{"compound": "gas-phase dissociation Te(SMe)2⁺ → Te(SMe) + SMe⁺ (rearranged)", "method": "ωB97M-V//ωB97X-D3(BJ)", "remark": "not checked against measurements", "dissociation energy at 0 K [eV]": 2.04}
{"compound": "gas-phase dissociation CrO2H(NMe2)⁻ → Cr(O)H(NMe2)⁻ + O", "method": "ωB97M-V//ωB97X-D3(BJ)", "remark": "not checked against measurements; unsure, as CCSD(T) disagrees; the double hybrid and the other functionals disagree", "dissociation energy at 0 K [eV]": 5.43}
{"compound": "gas-phase dissociation CoCp(CO)(py)⁺ → Co(CO)(py) + Cp⁺", "system": "py: pyridine", "method": "ωB97M-V//ωB97X-D3(BJ)", "remark": "not checked against measurements", "dissociation energy at 0 K [eV]": 5.71}
{"compound": "the gas-phase dissociation Cu(acac)(C2Me2)⁺ → Cu(C2Me2) + acac⁺ (rearranged)", "system": "C2Me2: 2-butyne, acac: acetylacetonato", "method": "ωB97M-V//ωB97X-D3(BJ)", "remark": "not checked against measurements; the double hybrid and the other functionals disagree", "dissociation energy at 0 K [eV]": 5.60}